First-principles data

Task: estimate the r2SCAN+rVV10 result for the reaction Ru(EtCp)(dmpd) → C14H19Ru* + H* (by C-H scission; Ru(EtCp)(dmpd) = (2,4-dimethylpentadienyl)(ethylcyclopentadienyl)ruthenium) at a full inhibitor layer of butanal (bound by butanal → C4H7O* + ½ H2; 3.8 per nm²), less one molecule per cell, on clean Ru(0001) surface (1.57 nm² periodic slab model).
Answer: d(C–H) of the reacting pair at the TS 1.61 Å, d(H–Ru) of the reacting pair at the TS 1.67 Å and d(C–Ru) of the reacting pair at the TS 2.33 Å

Q: What does ωB97M-V/SMD//B3LYP-D4 with 12 explicit outer waters give for the reaction [Bi(H₂O)₈]³⁺ + Cl⁻ ⇌ [BiCl(H₂O)₇]²⁺ + H₂O in aqueous solution (remark: this method missed its lab check; the method's mean absolute error on like measurements is 1.8 log units)?
A: The log10 K_assoc at T = 25 °C is 0.7 and the ΔG° of reaction at 25 °C is -4.2 kJ/mol.

Q: What does rev-vdW-DF2//r2SCAN+rVV10 give for a slab of GaN(0001) passivated with OH on ¾ of its uppermost Ga atoms and H₂O on the remaining ¼, after one-for-one replacement of OH by F to a coverage of 1.0 F/nm² (in-plane supercell area: 1.05 nm2) (remark: the polar slab has an unscreened field; the starting surface has a lower form)?
A: The surface-modification-induced change in vacuum level relative to the electrostatic potential at the slab center is 0.16 eV.

Task: estimate the r2SCAN+rVV10 result for an antiparallel bilayer of ZrSe2 sliding from AbC AcB to AbC BaC stacking (under a vertical pressure of 2 GPa, sites lettered from the bottom, anions in capitals) (remark: not checked against measurements).
Answer: 2D elastic stiffness constant C11 of the monolayer 72.7 N/m and 2D elastic stiffness constant C12 of the monolayer 13.8 N/m